r2SCAN+rVV10 predicts that tricarbonyl(trimethylenemethane)ruthenium adsorbed on a full inhibitor layer of (dimethylamino)trimethylsilane (bound by SiMe3(NMe2) + H* → SiC3H9* + C2H7N; 2.8 per nm²), less one molecule per cell, on OH-terminated amorphous SiO₂ (4.1 OH nm⁻²) (in-plane cell area 1.45 nm²) (remark: one patch of a glass that a learned potential made; the slab has a lower form) has a shortest distance from the molecule's H to the surface's Si of 3.04 Å, a height of the precursor's Ru above the undisturbed layer's top heavy atom of 0.5 Å and a net Bader charge of the adsorbed molecule of -0.01 e.

r2SCAN+rVV10 gives tetrakis(dimethylamido)hafnium adsorbed on a full inhibitor layer of butylphosphonic acid (bound by BuPO3H2 + OH* → PC4H10O3* + H2O; 5.4 per nm²), less one molecule per cell, on amorphous Al2O3 with 7.2 OH per nm² (1.11 nm² cell) (remark: one patch of a glass that a learned potential made; the reference layer relaxed to a lower form; the slab has a lower form) a shortest distance from the molecule's Hf to an inhibitor's H of 3.04 Å, a height of the precursor's Hf above the undisturbed layer's top heavy atom of 0.3 Å and a net Bader charge of the adsorbed molecule of 0.03 e.

transition-state theory on r2SCAN+rVV10 predicts that the reaction MoCl5 → MoCl4* + Cl* at a full inhibitor layer of acetone (bound by acetone → C3H5O* + ½ H2; 4.6 per nm²) on bare Mo(110) surface (surface cell area 1.54 nm², p = 10 Pa) (remark: not checked against measurements; each molecule is taken to wait as the bound ion; from a constrained structure, not a true saddle; the adsorbed precursor is ionized, so this holds only at about one per cell; the inhibitors move aside, over an unknown barrier; the product can fall back, so it assumes a further step that takes 1 s; with estimated vibrations) has a log10 of the net rate per site in s⁻¹, ignoring competing reactions (250 °C) of -1.8, a log10 of the net rate per site in s⁻¹, ignoring competing reactions (400 °C) of -1.9 and a log10 of the net rate per site in s⁻¹, ignoring competing reactions (550 °C) of -3.7.

ωB97M-V//ωB97X-D3(BJ) gives the gas-phase reaction e + GaF₂(OH) → OH⁺ + GaF₂ + 2e (remark: not checked against measurements) a thermochemical threshold energy at 0 K of 17.15 eV.

r2SCAN+rVV10 predicts that a single Ru adatom at an In-decorated B step of Ru(0001) (triangular microfacet, In in every third edge site) (remark: this method missed its lab check on barriers; the adatom is metastable, as it's lower once it enters or rearranges the surface; the program warned about an electronic state; functionals disagree on its spin; the slab's magnetism may be an artefact; the added element's arrangement is assumed) has a hopping barrier on the upper terrace of 0.637 eV, a hopping barrier along the step's foot of 1.175 eV, a Ehrlich-Schwoebel barrier by a hop (descent saddle less terrace saddle) of 0.461 eV and a Ehrlich-Schwoebel barrier by exchange (descent saddle less terrace saddle) of -0.013 eV.

ωB97M-V/SMD//B3LYP-D4 gives the cleavage of the Si–N bond of the silicon nitride cluster model Si(NH₂)₂F-NHSiH₃ by NH₃ in aqueous solution (3 additional explicit H₂O, etchant at 1 mol L⁻¹, associative reaction path) (remark: this method missed its lab check; probably overstates the barrier, as another protonated group would leave first; ωB97M-V's Si-N barriers are far below those from measured etch rates) a gas-phase electronic part of the Gibbs energy barrier at 25 °C of 102.6 kJ/mol, a continuum solvation part of the Gibbs energy barrier at 25 °C of -23.9 kJ/mol, a zero-point part of the Gibbs energy barrier at 25 °C of 3.9 kJ/mol, a thermal enthalpy part of the Gibbs energy barrier at 25 °C of -5.9 kJ/mol and an entropic (-TΔS) part of the Gibbs energy barrier at 25 °C of 13.4 kJ/mol.

ωB97M-V//ωB97X-D3(BJ) predicts that gaseous VCl3(NMe2)⁻ (triplet, anion of: trichloro(dimethylamido)vanadium) (remark: the singlet is spin-contaminated, so the true gap is probably about twice this) has an electronic energy of the singlet relative to the triplet of 0.52 eV.

PBEsol gives polar orthorhombic (Pca21) HfO2 with Ca on 6.25% of the cation sites and compensating vacancies on 3.12% of the O sites ((001) film at -2% biaxial strain, one quasi-random Hf30Ca2O62 cell, single domain, axis 1 the long one and 3 along the polarization as counted from fluorite) (remark: not checked against measurements) a piezoelectric constant d33,f of a clamped film (along its normal) of -1.52 pm/V.